First-principles data

We ran RPBE on Zr2ZnN in P63/mmc (slab: large) (remark: +0.98 eV on another face) and found that its adsorption energy of H less that of OH by RPBE is 1.27 eV.

When Li3Cu13 in Amm2 is calculated with RPBE (remark: +0.76 eV on another face), the adsorption energy of H less that of OH by RPBE is 0.15 eV.

When Li3Cu8 in P-1 is calculated with RPBE (remark: +0.96 eV and +0.61 eV on other faces), the adsorption energy of H less that of OH by RPBE is 0.22 eV.

When Ti5InAl4 in P4/mmm is calculated with RPBE (remark: +0.98 eV and +0.66 eV on other faces), the adsorption energy of H less that of OH by RPBE is 1.10 eV.

When TiW3 in Immm is calculated with RPBE (remark: +0.91 eV on another face), the adsorption energy of H less that of OH by RPBE is 0.50 eV.

When Cu3AsSeS3 in Cm is calculated with RPBE (remark: −1.08 eV and −1.04 eV on other faces), the adsorption energy of H less that of OH by RPBE is -1.29 eV.